Formula; Symmetry; System; Theory; Remark; Result
α-quartz SiO2; P3221; Te on O's site, net spin 1 μB at charge +1 and 0 μB at charge 0; HISS; this method missed its lab check; "donor level (1+/0) above E_v 3.51 eV; donor level (1+/0) below E_c 5.46 eV"
wurtzite zinc oxide; -; Pd_{Zn}, spin state with total moment 2 μB for defect charge +2 and 3 μB for defect charge +1; HSE06 hybrid DFT; -; "double donor level (2+/1+) above E_v 0.10 eV; double donor level (2+/1+) below E_c 2.44 eV"